Simulation summary

Q: What does HISS give for Tc on Hf's site in monoclinic HfO2 (P21/c) (net spin 2 μB at charge -1 and 1 μB at charge -2) (remark: such values missed their lab check)?
A: The vertical emission energy for recombination of a conduction band electron with the defect in charge state -1 is 0.12 eV and the vertical absorption energy for exciting an electron from the defect at charge -2 to the conduction band is 1.99 eV.

Q: What does DD-r2SCAN give for tantalum replacing silicon in β-silicon nitride (#176) (net spin 0 μB at charge +1 and 1 μB at charge 0) (remark: such values missed their lab check)?
A: The vertical emission energy for recombination of a conduction band electron with the defect in charge state +1 is 2.63 eV, the vertical absorption energy for exciting an electron from the defect at charge 0 to the conduction band is 4.18 eV, the vertical luminescence energy for valence-band hole capture, initial defect charge 0 is 2.77 eV and the vertical excitation energy from the VBM to the defect level, initial charge state +1 is 4.32 eV.

Task: estimate the HSE06 result for a chlorine–vacancy defect pair (Cl_i–V_Si) in diamond cubic silicon (#227) (net spin 0 μB at charge +1 and 1 μB at charge 0) (remark: may be a broken-symmetry spin state; such energies were too low in their lab check).
Answer: vertical emission energy for recombination of a conduction band electron with the defect in charge state +1 0.29 eV, vertical absorption energy for exciting an electron from the defect at charge 0 to the conduction band 0.55 eV, vertical luminescence energy for valence-band hole capture, initial defect charge 0 0.59 eV and vertical excitation energy from the VBM to the defect level, initial charge state +1 0.85 eV

Q: What does HISS give for a hydrogen–gallium defect pair (H_i–Ga_Si) in α-quartz silica (net spin 1 μB at charge +1 and 0 μB at charge 0) (remark: such values missed their lab check)?
A: The vertical emission energy for recombination of a conduction band electron with the defect in charge state +1 is 6.45 eV and the vertical excitation energy from the VBM to the defect level, initial charge state +1 is 2.53 eV.

Q: What does r2SCAN give for Li on Ga's site next to a vacancy of N in wurtzite GaN (P63mc) (net spin 1 μB at charge 0 and 0 μB at charge -1, in a metastable form at charge -1) (remark: one charge is never the lowest (negative U); such energies were too low in their lab check)?
A: The vertical emission energy for recombination of a conduction band electron with the defect in charge state 0 is 0.76 eV and the vertical excitation energy from the VBM to the defect level, initial charge state 0 is 1.61 eV.